Calculated properties

r2SCAN run on HfSiO4 in #141, pair made of interstitial H and interstitial H, charge -2, C2 symmetry, atom: the other of the defect's two H, with 2 Si as neighbours finished: bond angle Si-H-Si = 161 degrees